BeCaPH [No. 129]
functional: HSE
formation energy from the elements: -0.78 eV/atom